{"formula": "hydroxylated monoclinic HfO2(001), with 7.6 bridging OH per nm²", "case": "P atom (bonded to 3 H, and to Hf of the surface) of intact adsorbed PH3, coverage 0.95 per nm²", "xc": "r²SCAN on r²SCAN+rVV10 geometries", "Q_Bader of P (ground state) [e]": 1.46, "QTAIM charge of P in the presence of the core hole, including the hole's charge [e]": 0.32, "extra electrons in the adsorbate's Bader volumes with the core hole relative to the ground state (overestimate of charge transfer)": 0.18}
{"formula": "zinc-blende InP", "sg": "F-43m", "case": "Cd on In's site next to a vacancy of P, charge +2, atom: P with 1 Cd at 2.48 Å and 3 In at 2.53 to 2.57 Å, 2.5 Å from the defect", "xc": "DFT-r2SCAN", "QTAIM atomic charge of P in the ground state [e]": -0.81, "Bader charge difference Δq of P (defective minus pristine crystal) [e]": 0.01}
{"formula": "α-cristobalite SiO2(101) surface with 4.9 single silanol groups per nm²", "case": "P atom (in C4H12N2P; bonded to 2 N, and to O of the surface) of the adsorbed product of the step O-H* + P(NMe2)3 → O-P(NMe2)2* + HNMe2, surface concentration Γ = 0.61 nm⁻²", "xc": "r²SCAN on r²SCAN+rVV10 geometries", "remark": "the product may have lower forms", "Q_Bader of P (ground state) [e]": 2.19, "QTAIM charge of P in the presence of the core hole, including the hole's charge [e]": 1.84, "extra electrons in the adsorbate's Bader volumes with the core hole relative to the ground state (overestimate of charge transfer)": 0.36}
{"formula": "substitutional P on the Ni site in amorphous Ni50Zr50", "case": "mean value over the sites sampled", "xc": "DFT-r2SCAN", "remark": "a learned potential made the glass", "P Bader charge [e]": -1.89, "V_Bader(P) [Å³]": 21.4, "on-site magnetic moment of P [μ_B]": 0, "shortest P–X distance (X = any atom) [Å]": 2.48}
{"formula": "substitutional P on the Ir site in amorphous Ir45Ta55", "case": "mean value over the sites sampled", "xc": "DFT-r2SCAN", "remark": "a learned potential made the glass", "P Bader charge [e]": -0.90, "V_Bader(P) [Å³]": 16.1, "on-site magnetic moment of P [μ_B]": 0, "shortest P–X distance (X = any atom) [Å]": 2.47}
{"formula": "Ni3Al", "sg": "Pm-3m", "case": "P trapped at a vacancy of Al, P next to 12 Ni", "xc": "DFT-r2SCAN", "remark": "run without spin, though r2SCAN would give the crystal moments", "net Bader charge of phosphorus [e]": -0.29, "Bader atomic volume of phosphorus [Å³]": 12.8}
{"formula": "Si2N2O", "sg": "Cmc21", "case": "P on Si's site next to P on Si's site, charge 0, atom: P with 1 O at 1.61 Å and 2 N at 1.76 to 1.78 Å, part of the defect", "xc": "DFT-r2SCAN", "QTAIM atomic charge of P in the ground state [e]": 2.10}
{"formula": "zinc-blende GaP", "sg": "F-43m", "case": "point defect Cl_P, charge 0, atom: P with 4 Ga at 2.37 to 2.66 Å, 3.7 Å from the defect", "xc": "DFT-r2SCAN", "QTAIM atomic charge of P in the ground state [e]": -0.78, "Bader charge difference Δq of P (defective minus pristine crystal) [e]": 0.02}